First-principles data

Q: What does LAK on r2SCAN geometries give for a Ga atom (bonded to 5 O at 1.88 to 2.02 Å) in amorphous Ga₂O₃ (a-Ga₂O₃) (quenched, defect-free, sample ID 6) (remark: such values missed their lab check; a learned potential made the glass; the sign means little, as η is near 1)?
A: The quadrupole coupling C_Q of ⁷¹Ga is -12.1 MHz.

Q: What does r2SCAN on r2SCAN+rVV10 geometries give for an N atom (bonded to H and 2 C, and to Al of the surface) of intact adsorbed HNEt2 on bare α-Al2O3(0001) (coverage 0.73 per nm²)?
A: The Bader charge of N (ground state) is -1.27 e, the Bader charge of N (with the core hole, counting its charge) is -1.24 e and the adsorbate's gain of Bader electrons with the core hole (which overstates the charge transfer) is 0.11.